PBEsol run on SnPb4Se2Te3 in R3m finished: bulk elastic modulus = 49 GPa
WC run on CaSrSeTe in R3m finished: bulk elastic modulus = 45 GPa